Simulation summary

According to DFT (r2SCAN), InO (indium monoxide) (space group I4/mmm, tetragonal) (external pressure of 4 GPa) has a volume of 17.6 Å³ per atom.